First-principles data

ωB97M(2)//PBE0-D3(BJ) gives the gas-phase reaction SnH3(iPr) → SnH2 + C3H8 (remark: not checked against measurements) a reaction enthalpy at 298 K of 53.1 kJ/mol.
RPBE//rev-vdW-DF2 predicts that the CH3N(C)CH3* + O* → CH3N(C)CH2* + OH* step on the (0001) surface of Ru (remark: not checked against measurements) has a reaction energy (each species adsorbed separately) of 0.84 eV.
HSE06 on r2SCAN+rVV10 geometries predicts that B-doped monoclinic Hf0.5Zr0.5O2 (P21/c) with B on 6.25% of cation sites and charge-compensating vacancies on 1.56% of O sites (unstressed, disorder represented by a single Hf15Zr15B2O63 quasirandom cell) (remark: not checked against measurements) has an energy relative to the polar Pca21 phase of -69.4 meV per formula unit.
PBEsol ΔSCF on r2SCAN+rVV10 geometries gives a surface Hf atom (bonded to 5 F and 2 O, and to N of the adsorbate; 1.0 Å below the adsorbate-free surface's top heavy atom) beside intact adsorbed Hf(NMe2)4 on fluorinated monoclinic HfO2(-111), with 18.3 F per nm² (coverage 0.76 per nm²) (remark: its lab check passed, but had no case like this; the surface is metastable, as it has a lower form; a bond of the surface opens; less sure, as electrons probably drifted into a level that the hole pulls down; less sure for a transition metal in a compound) a core-level Hf 4f7/2 binding-energy shift (relative to the substrate's own line) of 1.36 eV.
DFT-HSE06 gives Al on Si's site next to interstitial H in Si2N2O (Cmc21) (charge -1, spin 1/2, about C1 symmetry, nucleus: N with 2 Si at 1.68 Å and 1 Al at 1.84 Å, 2.46 Å from the atom with the most spin) (remark: this charge is never the stable one) an isotropic ¹⁴N hyperfine coupling a of 8.84 MHz, an axial ¹⁴N hyperfine coupling b (A∥ = a + 2b) of 2.68 MHz, a net spin on the atom (in its Voronoi cell) of 0.045 electrons, a net s spin on the atom (in its PAW sphere) of 0.004 electrons and a net p spin on the atom (in its PAW sphere) of 0.031 electrons.
binary-encounter-Bethe (BEB) theory on Hartree-Fock orbitals with an ωB97M-V threshold gives gaseous GeMe(OH)3 (name: trihydroxy(methyl)germane) (remark: not checked against measurements) an electron-impact ionization rate coefficient (Maxwellian electrons, kT = 2 eV) of 9e-17 m³/s, an electron-impact ionization rate coefficient (Maxwellian electrons, kT = 3 eV) of 1e-15 m³/s, an electron-impact ionization rate coefficient (Maxwellian electrons, kT = 5 eV) of 8.9e-15 m³/s and an electron-impact ionization rate coefficient (Maxwellian electrons, kT = 10 eV) of 5.8e-14 m³/s.
r2SCAN+rVV10 predicts that atomic F adsorbed on bare zinc-blende ZnS(110) (adsorbate density 0.82 nm^-2) (remark: a bond of the surface opens) has a shortest bond from adsorbate F to surface Zn of 1.96 Å.
HSE06 on r2SCAN+rVV10 geometries gives ZB GaN containing germanium dopants on 18.8% of cation sites and compensating cation vacancies at a site fraction of 6.25% (unstressed, disorder represented by a single Ga36Ge9N48 quasirandom cell) (remark: this method missed its lab check) a theoretical band gap (counting any defect levels) of 2.05 eV.
RPBE on rescaled r2SCAN geometries predicts that a free-standing 3.1 nm thick (111) film of Au (Fm-3m) (13 atomic layers, 300 K, current along [10-1]) (remark: not checked against measurements) has a ballistic conductance per width (Fermi level shifted by -0.2 eV) of 34.3 G₀/nm, a ballistic conductance per width (Fermi level shifted by -0.1 eV) of 34.6 G₀/nm, a ballistic conductance per width (Fermi level shifted by +0.1 eV) of 35.5 G₀/nm and a ballistic conductance per width (Fermi level shifted by +0.2 eV) of 35.9 G₀/nm.
binary-encounter-Bethe (BEB) theory on Hartree-Fock orbitals with an ωB97M-V threshold predicts that gaseous IrH(PF3) (name: hydrido(trifluorophosphine)iridium) (remark: not checked against measurements; Hartree-Fock's electronic state may differ from DFT's) has a total electron-impact ionization cross section at 70 eV of 11.9 Å², a total electron-impact ionization cross section at 100 eV of 12.0 Å², a total electron-impact ionization cross section at 200 eV of 10.2 Å², a total electron-impact ionization cross section at 500 eV of 6.38 Å² and a total electron-impact ionization cross section at 1000 eV of 3.98 Å².
optB88-vdW//r2SCAN+rVV10 predicts that HfCl4 adsorbed on a full inhibitor layer of trichloro(propyl)silane (bound by Si(nPr)Cl3 → SiC3H7Cl2* + Cl*; 2.0 per nm²) on bare (111) face of copper (1.48 nm² of surface per supercell) (remark: not checked against measurements; the adsorbed precursor has a lower state, perhaps behind a barrier) has a molecular adsorption energy (negative if bound) of -0.58 eV.
PBEsol on HSE06 geometries gives a vanadium interstitial in Si (charge +1, spin 2, about D2d symmetry, nucleus: Si with 4 Si at 2.35 to 2.36 Å, 4.52 Å from the atom with the most spin, mean of 8 alike) (remark: the ground state is unsure; not a gapped ground state in this method; the isotropic part lacks core polarization) an isotropic ²⁹Si hyperfine coupling a of -3.83 MHz and an axial ²⁹Si hyperfine coupling b (A∥ = a + 2b) of -0.07 MHz.
ωB97M-V//ωB97X-D3(BJ) gives the NO⁻ + Ir(CO)2 fragmentation channel of gas-phase Ir(CO)2(NO)⁻ (remark: not checked against measurements; unsure, as CCSD(T) disagrees) a dissociation energy at 0 K of 3.71 eV.
r2SCAN-D4//PBE0-D3(BJ) gives the gas-phase reaction Zr(NMe2)4(thf) → Zr(NMe2)4 + THF (thf: tetrahydrofuran) (remark: not checked against measurements) a bond dissociation enthalpy at 298 K of 47.9 kJ/mol.
DFT-r2SCAN predicts that wurtzite-type Al0.75Sc0.25N with boron substituted on 8.33% of the cation sites (biaxially strained (-3%) (0001) film, single Al32Sc12B4N48 SQS, coherent polarization reversal through the layered hexagonal phase) has a spontaneous polarization (half the charge switched along c) of 136.9 μC/cm².
PBE0-D4//rev-vdW-DF2 predicts that solid Ru(acac)3 (molecular crystal, space group P21/c, 4 formula units per primitive cell, an ordered model of a disordered crystal) (remark: the same calculation in rev-vdW-DF2 missed its lab check on differences between like compounds) has a static sublimation energy (no vibrations) of 134.5 kJ/mol, a sublimation enthalpy at 298 K of 129.1 kJ/mol and a D4 dispersion part of the static sublimation energy of 141.1 kJ/mol.